Calculations on the band of the bend of NH bonded to two Si (mixed with the wag of NH2 bonded to Si; torsion of NH2 bonded to Si; the lower in wavenumber of 2 such; one mode per cell) at the reacting site after the step Mo(CO)6 → Mo(CO)5* + CO on (0001) surface of β-Si3N4 bearing 6.0 NH2 and 6.0 NH per square nanometer (cell area 1.5 nm²) with r²SCAN+rVV10 (remark: the product may have lower forms; less sure, as it couples to atoms that were held) yield a share of the named motion in the band of 42 %.
Calculations on Ta on Zr's site next to Y on Zr's site in monoclinic ZrO2 (P21/c) (charge -1, spin 1/2, about C1 symmetry) with DFT-HSE06 yield a net spin on all the O atoms of 0.24 electrons, a net spin on all the Ta atoms of 0.65 electrons, a net spin on all the Y atoms of 0.00 electrons and a net spin on all the Zr atoms of 0.11 electrons.
With DFT-HSE06, we obtain for a Si dangling bond (backed by two Si and one Ge) with B in place of the Si near the interface of SiO2 on Si0.5Ge0.5(001) strained to Si (0.8 Å deep in Si0.5Ge0.5, measured from interface 2) (remark: one site in one model; this method missed its lab check) a transition level above valence band of Si0.5Ge0.5 (0/-1) of 0.42 eV.
With rev-vdW-DF2, we obtain for the surface reaction Al(C2H5)3Br* → Al(C2H5)3* + Br* on aluminum-terminated D023-ZrAl3(110) (remark: this method puts whole depositions too far uphill) a reaction energy (each species adsorbed separately) of -0.59 eV.
With ωB97X-D3(BJ), we obtain for gaseous Ru(OH)2(CO)3 a dipole moment of 3.42 D.
With LAK on r²SCAN geometries, we obtain for an O atom (bonded to 1 Ga and 2 Zn; 2.90 Å from the defect) at an O vacancy holding two H (charge 0; as two H on metals; the missing O was bonded to 1 Ga and 2 Zn; nearest metals Ga at 1.9 Å, Zn at 1.9 Å, Zn at 2.1 Å, Zn at 3.1 Å and Ga at 3.3 Å) in amorphous In-Ga-Zn oxide (In:Ga:Zn = 1:1:2) (remark: such values missed their lab check; a learned potential made the glass) a quadrupole coupling C_Q of ¹⁷O of 3.88 MHz.
With DFT-r2SCAN, we obtain for the 12 O atoms (those within 4 Å of the defect) at an O vacancy (charge 0; the missing O was bonded to 1 Ga and 3 Zn; nearest metals Zn at 1.4 Å, Zn at 1.8 Å, Zn at 2.1 Å, Ga at 2.2 Å and Ga at 3.5 Å) in a-Ga-Zn-O (cation ratio Ga:Zn = 1:1) (remark: not checked against measurements; a learned potential made the glass) a mean initial-state O 1s binding-energy shift (relative to the same atoms without the defect) of 0.12 eV.
Calculations on a free-standing (001) slab of polar orthorhombic (Pca21) Hf0.5Zr0.5O2 with 6 cation layers (P along c, Hf/Zr alternating planes, 1×2, +P face capped with 2 OH⁻ and −P face with 2 H⁺, 2×Dy_Hf and 1×V_O per 53 Å² cell, dopants in the topmost cation layer at the OH⁻-capped +P face) with one-shot HSE06 on r²SCAN+rVV10 orbitals and geometries (remark: not checked against measurements; includes a lasting rearrangement of the host; sensitive to the arrangement of H; the k-mesh can miss a band edge; 4f levels left out) yield an ionisation energy (polarization's positive face) of 7.20 eV, an ionisation energy (polarization's negative face) of 6.42 eV, an electron affinity (polarization's positive face) of 2.09 eV, an electron affinity (polarization's negative face) of 1.31 eV and a calculated band gap (counting any surface states) of 5.11 eV.